Simulation summary

crystal & symmetry & system & method & result \\
\hline
orthorhombic Ag$_{2}$Cu$_{2}$In$_{3}$Sn & No. 25 & - & LDA (VWN) & computed VBM–CBM gap 0.00 eV \\
YCo3B2 & P6/mmm & +1% biaxial strain in the (0001) plane & DFT (PBE) & strain component in the direction normal to (0001) -0.986 % \\
trigonal Mg$_{2}$STe$_{2}$Zn & No. 156 & - & DFT (PBE) & crystallographic density D$_{x}$ 3.801 g/cc; ⟨d$_{NN}$⟩ 2.603 Å; length of lattice vector a 4.334 Å; length of lattice vector c 10.78 Å; average of the 4 shortest interatomic distances from the Mg site 2.715 Å \\
trigonal ordered W$_{0.5}$Mo$_{0.5}$Al$_{5}$ & No. 149 & +0.75% uniaxial strain along [1-100] & DFT-LDA & computed VBM–CBM gap 0.00 eV \\
hexagonal GeIr$_{6}$Pb & No. 187 & - & SevenNet-l3i5 (machine-learned potential) & average volume per atom 15.6 Å³ per atom \\
trigonal Co$_{8}$MoNbTa$_{2}$ & No. 156 & +0.8% uniaxial strain along [0001] & DFT (PBE) & magnetization M 0.47 Bohr magnetons per atom \\
NbMo3N4 & C2/m & +0.5% biaxial strain in the (010) plane & DFT (r2SCAN) & N(E) within ~0.4 eV of E$_{F}$ 0.433 states/eV per atom \\
rhombohedral AlBiO$_{3}$ & No. 160 & - & hybrid DFT (HSE06) & computed VBM–CBM gap 3.91 eV \\
zinc-blende Si$_{0.5}$Ge$_{0.5}$ & - & - & DFT (PBE) & ΔE (vs. R$\bar{3}$m phase) 8.38 meV per atom \\
rhombohedral MoN$_{3}$TaW & No. 146 & - & DFT (PBEsol) & crystallographic density D$_{x}$ 13.61 g/cc; ⟨d$_{NN}$⟩ 2.182 Å; length of lattice vector a 4.987 Å; length of lattice vector c 8.544 Å; average of the 6 shortest interatomic distances from the N site 2.189 Å \\
tetragonal Cr$_{2}$CsP$_{2}$ & No. 139 & - & DFT (PBEsol) & formation energy from the elements -0.38 eV/atom \\
hexagonal Mg$_{2}$PbSi & No. 194 & - & DFT (r2SCAN) & average volume per atom 24.6 Å³ per atom \\